First-principles data

Crystal & Space group & Method & Transverse elastic wave velocity in the polycrystal [km s⁻¹] & ΘD (elastic) [K] \\
\hline
Li2YScTe4 & P2/m & DFT (LDA) & 2.212 & 248.7 \\
Sc2IrNi2Pt & C2/c & PET-OMat-S (machine-learned potential) & 2.642 & 353.2 \\
ScAl2Ga2N5 & Imm2 & DFT-PBEsol & 4.189 & 617.4 \\